[r²SCAN] manganese substituting for scandium at the Σ3 (112)[1-10] symmetric tilt grain boundary in L1_2 Al3Sc, substitutional at a Sc site 3.5 Å from the GB plane, one solute per 1.64 nm² (remark: not checked against measurements): segregation energy from a substitutional site in bulk Al3Sc (negative if bound) = -0.24 eV